crystal  symmetry  system  method  remark  result
1T-ZrTe2  P-3m1  Lu substituting for Zr, 1 in 9  OFR2  -  average DOS within approximately ±0.4 eV of the Fermi level 0.241 states/eV per atom
hexagonal Au3Zn  P-6m2  Cd_{Zn} defect, site fraction 1/9  r²SCAN+D4+SOC  doubtful  average DOS within approximately ±0.4 eV of the Fermi level 0.373 states/eV per atom
orthorhombic CuNiIrS4  Imma  Nb_{Ir} defect, site fraction 1/4  DFT-HSE06  doubtful: the cells may be in different spin or electronic states, so their differences needn't come from the stated change  average DOS within approximately ±0.4 eV of the Fermi level 0.220 states/eV per atom
orthorhombic ZrPdSb  Pnma  -  DFT-PBEsol  -  average DOS within approximately ±0.4 eV of the Fermi level 0.506 states/eV per atom
tetragonal FePdP  P4/nmm  As_{P} defect, site fraction 1/8  DFT-HSE06  doubtful: the cells may be in different spin or electronic states, so their differences needn't come from the stated change  average DOS within approximately ±0.4 eV of the Fermi level 0.367 states/eV per atom
tetragonal Sc4ZrCu5  P4/mmm  neutral Sc_{Zr} defect, 40-atom host supercell  MS-B86bl  -  average DOS within approximately ±0.4 eV of the Fermi level 0.802 states/eV per atom
triclinic Nb4Ru  P-1  -  DFT-PBEsol  -  average DOS within approximately ±0.4 eV of the Fermi level 0.790 states/eV per atom
β-LiPb  Pm-3m  -  optB88-vdW  -  average DOS within approximately ±0.4 eV of the Fermi level 0.362 states/eV per atom
monoclinic Ni6Cu2SnPb11  Pm  -  rev-vdW-DF2  -  average DOS within approximately ±0.4 eV of the Fermi level 0.521 states/eV per atom
orthorhombic Ru3NiAl4  Pmmm  Co_{Ni} defect, 25% Co substitution  optB88-vdW  -  average DOS within approximately ±0.4 eV of the Fermi level 0.625 states/eV per atom
tetragonal BaPdCu5P2  P4/mmm  As_{P} defect, site fraction 1/8  HISS  -  average DOS within approximately ±0.4 eV of the Fermi level 0.146 states/eV per atom
hexagonal Zr4C3P  P6_3/mmc  Ti_{Zr} defect (6-fold site), site fraction 1/24  DFT-HSE06  -  average DOS within approximately ±0.4 eV of the Fermi level 0.160 states/eV per atom
hexagonal Hf5Ge3  P6_3/mcm  Mo_{Ge} defect, site fraction 1/12  HSE03  -  average DOS within approximately ±0.4 eV of the Fermi level 0.466 states/eV per atom
MoCr4Pt  F-43m  Mn substituting for Cr, 1 in 16  LAK  -  average DOS within approximately ±0.4 eV of the Fermi level 0.877 states/eV per atom
cubic CuNiP  F-43m  -  DFT (LDA)  -  average DOS within approximately ±0.4 eV of the Fermi level 0.593 states/eV per atom
tetragonal MnNi5Se8  I-4m2  -  DFT-PBEsol  -  average DOS within approximately ±0.4 eV of the Fermi level 0.620 states/eV per atom; spin polarization ratio near the Fermi energy -13.73 %; maximum site-projected spin moment 1.567 Bohr magnetons
La2Ni2Au  Cmmm  -  DFT-r2SCAN  -  average DOS within approximately ±0.4 eV of the Fermi level 0.755 states/eV per atom
tetragonal La2PoTe  P4/mmm  -  DFT (LDA)  -  average DOS within approximately ±0.4 eV of the Fermi level 0.791 states/eV per atom
Ti10CuSb5  C2  neutral Sb vacancy (next to 10 Ti), 32-atom cell  r²SCAN+SOC  -  average DOS within approximately ±0.4 eV of the Fermi level 0.922 states/eV per atom
tetragonal BaPtZn3  I4mm  -  vdW-DF2  -  average DOS within approximately ±0.4 eV of the Fermi level 0.486 states/eV per atom
EuAl2Ge2  P-3m1  neutral Ge-on-Al antisite, 30-atom cell  DFT-HSE06  -  average DOS within approximately ±0.4 eV of the Fermi level 0.129 states/eV per atom; spin polarization ratio near the Fermi energy 22.64 %; total spin magnetic moment of the cell 42.08 Bohr magnetons; maximum site-projected spin moment 6.923 Bohr magnetons
monoclinic Nb3Co4Ag  C2/m  -  DFT-r2SCAN  -  average DOS within approximately ±0.4 eV of the Fermi level 0.565 states/eV per atom; spin polarization ratio near the Fermi energy 49.56 %; maximum site-projected spin moment 1.495 Bohr magnetons
NiSi  Pmmn  Bi substituting for Si, 1 in 16  DFT-PBEsol  -  average DOS within approximately ±0.4 eV of the Fermi level 0.355 states/eV per atom
Hf6FeIn2  P-62m  -  r²SCAN-L  -  average DOS within approximately ±0.4 eV of the Fermi level 1.023 states/eV per atom
orthorhombic RuB2  Pmmn  Ga_{B} defect, 6.25% Ga substitution  DFT-r2SCAN  -  average DOS within approximately ±0.4 eV of the Fermi level 0.247 states/eV per atom
orthorhombic Ca5Ga3  Fmmm  Ba_{Ca} defect (4-fold site), site fraction 1/20  HSE12s  -  average DOS within approximately ±0.4 eV of the Fermi level 0.586 states/eV per atom
orthorhombic TaWMo2Se8  Imm2  Ga_{Mo} defect, site fraction 1/4  rMS-RPBEl  doubtful: the cells may differ in a second way, such as a distortion that only some of them made, so their differences needn't come from the stated change  average DOS within approximately ±0.4 eV of the Fermi level 0.457 states/eV per atom
orthorhombic TaNbGe  Pnma  -  r²SCAN+SOC  -  average DOS within approximately ±0.4 eV of the Fermi level 0.355 states/eV per atom
orthorhombic RuCoZn6  Pmm2  -  DFT-PBEsol  -  average DOS within approximately ±0.4 eV of the Fermi level 0.446 states/eV per atom
Sn3Ge5  Pmm2  Bi substituting for Sn (site 1 of 3), 1 in 12  DFT-HSE06  -  average DOS within approximately ±0.4 eV of the Fermi level 0.155 states/eV per atom
tetragonal EuFe2Si2  I4/mmm  -  DFT-HSE06  -  average DOS within approximately ±0.4 eV of the Fermi level 0.509 states/eV per atom; spin polarization ratio near the Fermi energy 14.10 %; maximum site-projected spin moment 6.862 Bohr magnetons
tetragonal Sc4Ge2O  I4/mmm  In_{Ge} defect, site fraction 1/10  DFT-r2SCAN  -  average DOS within approximately ±0.4 eV of the Fermi level 0.741 states/eV per atom